First-principles data

compound, space group, case, method, remark, result
Sn3HfSSe7, #8, "uniaxial strain ∥ [010]: +1%, transverse dimensions constant", r²SCAN+rVV10, -, calculated band gap 0.19 eV
Ge3PO4F3, #1, -, GGA-PBEsol, -, formation energy -1.94 eV/atom
hexagonal tungsten(VI) oxide, #191, +2.25% shear deformation between [1-100] and [0001], GGA-PBEsol, -, energy relative to the unstrained cell 1.425 meV/atom; shear stress 1.341 GPa
ordered Zr0.5Ti0.5S2, #12, -, r²SCAN+rVV10, doubtful: it includes the strain energy of another functional's geometry, formation energy -1.70 eV/atom